Computed values

At the HSE06 level, Cr4Co2CAs (space group P-3m1) (on the lattice of Cr4Zn2CAs) shows a density of states within about 0.2 eV of the Fermi level of 0.392 states/eV per atom, a spin polarisation near the Fermi level of -4.26 % and a largest spin moment on one atom of 3.754 μB.
According to PET-OMat-S (machine-learned potential), Ta$_5$V$_3$N$_6$ (space group C2/m) has an energy of formation of -1.0 eV per atom.